Simulation summary

RhCs2ClBr5 [I4mm, no. 107]; r2SCAN; lowest ω_opt(Γ) (< 0 if imaginary): 39.96 1/cm
V2RbCsN4 [F-43m, no. 216], under uniaxial strain of -2% in the [110] direction; MS1; calculated smallest direct gap: 0.820 eV